Within RPBE, Zr at the Σ11 (332)[1-10] symmetric tilt grain boundary in bcc Mo (one solute atom per 0.93 nm²) (remark: the same calculation in r2SCAN missed its lab check) is found to have a segregation energy from a substitutional site in bulk Mo (negative if bound) (most stable site) of -0.72 eV.

Within optB88-vdW//rev-vdW-DF2, the reaction Mo((CH3)3CN)2* → Mo(CH3C(CH2)(CH3)N)((CH3)3CN)* + H* on Mo/N-terminated β-Mo2N(001) (remark: the same calculation in rev-vdW-DF2 missed its lab check; the program warned about an electronic state) is found to have an activation barrier from the adsorbed reactant of 0.90 eV.

Within rev-vdW-DF2, H atom transfer from adsorbed HN(CH$_{3}$)$_{2}$ to the Al-terminated θ-CuAl$_{2}$(001) surface, leaving N(CH$_{3}$)$_{2}$* (remark: this method missed its lab check) is found to have an activation barrier from the adsorbed reactant of 0.90 eV and an energy of the transition state relative to the gas-phase reactant of -0.32 eV.

Within harmonic transition-state theory on rev-vdW-DF2, Br atom transfer from adsorbed SiBr$_{3}$Cl to the Si-terminated NbSi$_{2}$(10$\bar{1}$2) surface, leaving SiBr$_{2}$Cl* (remark: this method missed its lab check on barriers) is found to have a log10 of the forward rate constant in s⁻¹ (200 °C) of 9.8, a log10 of the forward rate constant in s⁻¹ (300 °C) of 10.3, a log10 of the forward rate constant in s⁻¹ (400 °C) of 10.7, a log10 of the backward rate constant in s⁻¹ (300 °C, per site at unit coverages) of -3.1 and a log10 of the reaction probability per collision from the gas (300 °C) of -2.7.